## baddeleyite (ZrO2), Ba_Zr center, charge -1, spin 1/2, about C1 symmetry, nucleus: Zr with 7 O at 1.99 to 2.36 Å, 2.29 Å from the atom with the most spin
HSE06 results
remark: this charge is never the stable one; the isotropic part lacks core polarization
anisotropic component (A∥ − A_iso)/2 of the ⁹¹Zr hyperfine tensor: -0.46 MHz

## ordered Hf0.5Zr0.5O2 in Pc, #7, (C_O–F_O) defect complex, polar orthorhombic phase, Hf and Zr in alternate (001) planes, charge -2, spin 1/2, on the O site with 1 Hf and 2 Zr at a mean 2.11 Å and the O site with 2 Hf and 2 Zr at a mean 2.19 Å, about C1 symmetry, nucleus: Zr with 7 O at 2.08 to 2.22 Å, 3.31 Å from the atom with the most spin
HSE06 results
remark: hardly checked against measurements for such a metal; the orbital term is left out, and may be large; the isotropic part lacks core polarization
anisotropic component (A∥ − A_iso)/2 of the ⁹¹Zr hyperfine tensor: -3.99 MHz